CH3C(C)CCH(a) → CH3CC(a) + CHC(a) on the ruthenium (0001) surface by harmonic transition-state theory on rev-vdW-DF2 (remark: this method missed its lab check on barriers) -> log10(k_f/s⁻¹) at 200 °C 0.7, log10(k_f/s⁻¹) at 300 °C 2.9, log10(k_f/s⁻¹) at 400 °C 4.5, log10 of the reverse rate coefficient in s⁻¹ per surface site at 300 °C, for unit coverages of the reacting species 2.2